Computed values

DFT (PBEsol) gives Cs2F6LiN [Fm-3m] (at 3 GPa) a volume of 14 Å³ per atom. DFT (PBEsol) gives AlPd4U [F-43m] a calculated band gap of 0.0 eV. MACE-MPA-0 (machine-learned potential) gives C6HfSi4V [Cm] a lowest optical phonon at the zone centre (negative if imaginary) of 112.8 cm⁻¹. PET-OMat-S (machine-learned potential) predicts that Al6CoNbW [P2] has a volume of 15 Å³ per atom. MGGAC predicts that LaNiO2 [R-3m] (on the lattice of GdNiO2) has a magnetic moment of 0.3 μB per atom. PET-MAD-S 1.6 (machine-learned potential) gives Ag4CaMg2Sr [Pmm2] (+2.4% biaxial strain in the (010) plane, other dimensions held) an energy relative to the unstrained cell of 6.838 meV/atom and a mean in-plane stress, positive in tension of 1.788 GPa. hybrid DFT (HSE06) predicts that ReTaTe4 [Pmma] has a calculated band gap of 0.8 eV. BEEF-vdW predicts that C8CoFeLa6 [P-1] has a density of states within about 0.4 eV of the Fermi level of 0.453 states/eV per atom.